Calculated properties

Compound  Case  Method  Remark  Average length of the stretching bonds [angstrom]
α-cristobalite SiO2(101) with a single-silanol density of 4.9 nm⁻²  band of the antisymmetric C-H stretch of CH3 bonded to N (the higher in wavenumber of 2 such; 2 modes per cell) at the reacting site after the step O-Mo(NMe2)3* → O-MoH(NMe2)2* + MeN=CH2 (earlier: Mo(NMe2)4 binds at O-H and loses NMe2 as HNMe2), slab model with a cell area of 1.6 nm²  DFT (PBEsol)  the product may have lower forms  1.100